Calculated properties

| Crystal | Method | Result |
|---|---|---|
| Ga substituting for Si in atomic layer 2 of the interface between amorphous Co<sub>0.50</sub>Si<sub>0.50</sub> and Si (site 4, coordinated by 2 Co and 3 Si, sample 1) | HSE06 + spin-orbit coupling | energy of segregation from the bulk -1.07 eV; change in electron Schottky barrier height -0.03 eV |
| Ge migration along Si⁰–Ge–CH<sub>2</sub> (Ge substituting for Si³⁺ and CH<sub>2</sub> for O) at the Si(110)/SiO<sub>2</sub> interface (model G, entry 7, Si–Si distance 2.42 Å, Si–O–Si angle 128°) under +4.0% strain | r²SCAN (VASP, on a learned potential's structure, cutoff ev: 600, mesh: 3, spin orbit: False) | total-energy change for the migration step 0.04 eV |
| (10-12) grain boundary in ruthenium with oxygen occupying interstice 1 and replacing the host atom at the spacious site | r²SCAN (our DFT code, on a learned potential's structure) | specific resistance 0.761 fΩ m² |
| monolayer Pt/Ru(0001) surface with oxygen adsorbed from 3 L of O<sub>2</sub> at 350 K | kinetic Monte Carlo on BEEF-vdW (VASP) | atomic oxygen coverage Θ 0.00 ML |
| a-Ti<sub>0.50</sub>(Si,Ge)0.50/Si<sub>0.5</sub>Ge<sub>0.5</sub> (contact sample 3, dopant: B on Ge, plane 4, site 3, NN: 3 Ge, 1 Si) | r²SCAN | V<sub>doped</sub> − V<sub>undoped</sub> -15.9 Å^3; energy retained once the dopant has been removed 0.0021 eV; magnitude of the residual volume change after removing the dopant 1.1 Å^3 |
| Ga for Si in plane 5 (site 3, with 4 Si as neighbours) at a contact of amorphous Ti0.50Si0.50 on Si, wide sample 3 | r²SCAN (VASP, relaxed) | energy of segregation from the bulk -0.72 eV; change in electron Schottky barrier height 0.378 eV; V<sub>doped</sub> − V<sub>undoped</sub> 2.09 Å^3 |
| oxygen on the (111) face of copper subjected to -2% strain | BEEF-vdW (Quantum ESPRESSO, free layers: 2, k points: 16, layers: 6) | adsorption energy E<sub>ads</sub> of O at 1/4 monolayer -1.33 eV; work function change at 1/4 ML 1.06 eV |
| oxygen on the (110) face of molybdenum subjected to -2% strain | r²SCAN (VASP, free layers: 4, k points: 12, layers: 7) | adsorption energy E<sub>ads</sub> of O at 1/4 monolayer -4.35 eV; energy of adsorption of additional oxygen from 1/4 up to 1/2 monolayer coverage -4.00 eV; incremental adsorption energy of O from 1/2 to 1 ML coverage -3.36 eV |